Calculated properties

We ran r²SCAN on BaGaAlO4 [C2] (remark: without LO-TO splitting) and found that its ω_max(Γ) is 865 cm⁻¹.